Simulation summary

| Crystal | Space group | System | Method | Remark | Result |
|---|---|---|---|---|---|
| amorphous LaAlO3 | - | reaction Al-O + NH3 → Al-NH2 + H-O of one molecule with one Al-O bond, at one 1.78 Å bond picked for a low transition state, with the attacked Al bonded to 4 O, and the leaving O to 2 Al and 2 La at angles of 99°, 109° and 136° to the bond, in the product | r²SCAN+rVV10 | a learned potential made the glass; other bonds change too | Bader charge on the attacked Al atom 2.48 e; q_Bader(leaving O) -1.49 e; AIM charge on the nitrogen atom from the reactant molecule -1.50 e; Bader charge on the transferred H atom 0.65 e |
| Al8SbAs7 | F-43m | Cr on Al's site, an ordered alloy, on the 16e site with 3 As + 1 Sb neighbours at a mean 2.49 Å | HSE06 | unreliable, as a larger cell changes the relaxation energy greatly; this method missed its lab check on levels | reorganisation energy λ for hole capture by a centre of charge -1 0.16 eV; avg. phonon energy (h⁺ capture at q = -1) 33 meV |